First-principles data

| formula | symmetry | method | atomic volume [Å³/atom] |
|---|---|---|---|
| V3NaS6 | P-1 | r²SCAN | 20 |
| AlB4O7F | Pmmn | r²SCAN | 7 |
| C9S | C2/m | r2SCAN+rVV10 | 10 |
| CaNF | P4/nmm | r²SCAN | 13 |
| Cu5GaO3S | P21/c | r2SCAN+rVV10 | 13 |
| YMn2Co | Cmcm | r²SCAN | 19 |
| SnNa3 | Fm-3m | r²SCAN | 28 |
| MgYLaO4 | P21/c | r2SCAN+rVV10 | 13 |
| InAu2LaO4 | P-3 | r²SCAN | 16 |
| CrNiSi2 | R3 | r²SCAN | 12 |
| Au2CuGeP2 | P-1 | r2SCAN+rVV10 | 18 |
| CoBa2S3 | Pnma | r²SCAN | 26 |